Within r²SCAN molecular dynamics, one impact of a neutral 6.8 eV Xe atom on Pt(111) without adsorbates (30° off normal, 0 K slab, initial line of flight 2.00 and 1.15 Å from two Pt atoms of the top layer, depth z positive into the slab from the outermost host atom) (remark: one trajectory, not a mean) is found to have a kinetic energy of the slab (at 1.3 fs) of 0.00 eV, a kinetic energy of the slab (at 24 fs) of 0.00 eV, a kinetic energy of the slab (at 44.4 fs) of 0.00 eV, a kinetic energy of the slab (at 64.9 fs) of 0.00 eV, a kinetic energy of the slab (at 86.4 fs) of 0.06 eV and a kinetic energy of the slab (at 118.7 fs) of 1.31 eV.

One impact of a neutral 50 eV Ar atom on monoclinic HfO2(-111) after fluorination to a coverage of 18.3 F/nm² (incident along the normal, aimed at a point 0.1 Å from the middle of the widest gap between the top atoms, on a line that passes 1.73 Å from F 1.0 Å above the top and 1.85 Å from F 0.3 Å above the top, slab at 0 K, depths below the host's highest atom, negative above it) was studied in r²SCAN molecular dynamics (remark: one trajectory, not a mean), where its kinetic energy of the slab (at 111.7 fs) equals 13.54 eV and its kinetic energy of the slab (at 153.7 fs) equals 12.24 eV.